First-principles data

## trigonal Mg4SeTe3 (P3m1), -0.5% biaxial strain in the (0001) plane
SevenNet-l3i5 (machine-learned potential) results
energy relative to the unstrained cell: 0.324 meV/atom
mean in-plane stress, positive in tension: -0.322 GPa

## trigonal WMo3S3Se5 (P3m1), +1.5% biaxial strain in the (0001) plane
PET-MAD-S 1.6+D3(BJ) (machine-learned potential) results
energy relative to the unstrained cell: 6.090 meV/atom
mean in-plane stress, positive in tension: 3.213 GPa

## YSc5N6 (P-3m1), +2.4% biaxial strain in the (0001) plane
PET-OMAD-S (machine-learned potential) results
energy relative to the unstrained cell: 18.38 meV/atom
mean in-plane stress, positive in tension: 10.13 GPa

## 2H-tungsten diselenide (P6_3/mmc), +2% uniaxial strain along [11-20]
PBE+D3(BJ) results
energy relative to the unstrained cell: 4.412 meV/atom
uniaxial stress, positive in tension: 3.526 GPa

## orthorhombic tridymite (SiO2) (C2221), +2% uniaxial strain along [010], other dimensions held
GGA-PBE results
energy relative to the unstrained cell: 1.199 meV/atom
uniaxial stress, positive in tension: 1.554 GPa

## Sn2GeSi (P3m1), +1.5% biaxial strain in the (0001) plane
PET-OMAD-S (machine-learned potential) results
energy relative to the unstrained cell: 4.201 meV/atom
mean in-plane stress, positive in tension: 1.564 GPa

## W2S3Se, two-dimensional crystal, +2% uniaxial strain along a shortest lattice vector
vdW-DF-cx results
energy relative to the unstrained cell: 4.768 meV/atom
uniaxial stress, positive in tension: 2.630 N/m

## tetragonal Na2TaNbO6 (P4/mmm), -3% biaxial strain in the (001) plane
GGA-PBEsol results
energy relative to the unstrained cell: 38.73 meV/atom
mean in-plane stress, positive in tension: -17.86 GPa

## orthorhombic Sn2GeSiO8 (Imm2), -3.6% biaxial strain in the (001) plane, other dimensions held
SevenNet-l3i5+D3(BJ) (machine-learned potential) results
energy relative to the unstrained cell: 36.33 meV/atom
mean in-plane stress, positive in tension: -16.59 GPa

## rhombohedral AgLi5AlSn (R3m), -0.8% uniaxial strain along [0001]
PET-OMAD-S (machine-learned potential) results
energy relative to the unstrained cell: 0.305 meV/atom
uniaxial stress, positive in tension: -0.723 GPa

## ZrPtS2Se2, two-dimensional crystal, +1.6% biaxial strain in its plane
SevenNet-0 (machine-learned potential) results
energy relative to the unstrained cell: 2.824 meV/atom
mean in-plane stress, positive in tension: 0.732 N/m

## chalcopyrite MgSiN2 (I-42d), +1.5% biaxial strain in the (001) plane
MACE-MPA-0 (machine-learned potential) results
energy relative to the unstrained cell: 2.141 meV/atom
mean in-plane stress, positive in tension: 2.104 GPa

## rhombohedral copper indium oxide (CuInO2) (R3m), +0.75% uniaxial strain along [11-20]
PET-OMAD-S (machine-learned potential) results
energy relative to the unstrained cell: -0.118 meV/atom
uniaxial stress, positive in tension: -0.265 GPa

## rhombohedral Cd5ZnS6 (R3), -2% biaxial strain in the (0001) plane
MACE-MPA-0 (machine-learned potential) results
energy relative to the unstrained cell: 6.073 meV/atom
mean in-plane stress, positive in tension: -1.971 GPa

## tetragonal AlGaP2 (P-4m2), -2.25% uniaxial strain along [110]
GGA-PBEsol results
energy relative to the unstrained cell: 2.814 meV/atom
uniaxial stress, positive in tension: -1.917 GPa

## bcc iron (Im-3m), -3.6% uniaxial strain along [001]
EAM (force field) results
energy relative to the unstrained cell: 6.050 meV/atom
uniaxial stress, positive in tension: -4.305 GPa

## trigonal HfTi2N3 (P-3m1), -0.8% biaxial strain in the (11-20) plane
MACE-MPA-0 (machine-learned potential) results
energy relative to the unstrained cell: 2.070 meV/atom
mean in-plane stress, positive in tension: -4.073 GPa

## trigonal FeAl2F9 (P-3m1), +1% biaxial strain in the (0001) plane
PET-OMat-S (machine-learned potential) results
energy relative to the unstrained cell: 1.255 meV/atom
mean in-plane stress, positive in tension: 1.548 GPa

## corundum-type Mg4Ta2O9 (P-3c1), +2.4% biaxial strain in the (11-20) plane, other dimensions held
r²SCAN results
energy relative to the unstrained cell: 13.29 meV/atom
mean in-plane stress, positive in tension: 8.275 GPa

## rhombohedral Ga5P2As3 (R3m), -4.5% biaxial strain in the (0001) plane, other dimensions held
PET-OMAD-S (machine-learned potential) results
energy relative to the unstrained cell: 53.88 meV/atom
mean in-plane stress, positive in tension: -9.819 GPa

## tetragonal MgZrOs2C4 (P4mm), +2% biaxial strain in the (110) plane
CHGNet 0.3.0 (machine-learned potential) results
energy relative to the unstrained cell: 8.327 meV/atom
mean in-plane stress, positive in tension: 5.779 GPa

## orthorhombic Zn2NBr (Pnma), +2.4% biaxial strain in the (100) plane, other dimensions held
MACE-MPA-0+D3(BJ) (machine-learned potential) results
energy relative to the unstrained cell: 7.461 meV/atom
mean in-plane stress, positive in tension: 2.628 GPa

## 2H-silver, -1.2% biaxial strain in the (0001) plane
PBE+D3(BJ) results
remark: doubtful
energy relative to the unstrained cell: 3.226 meV/atom

## stannite Cu2HgSnSe4, +4.5% shear strain between [100] and [001]
r²SCAN results
energy relative to the unstrained cell: 4.625 meV/atom
shear stress: 1.347 GPa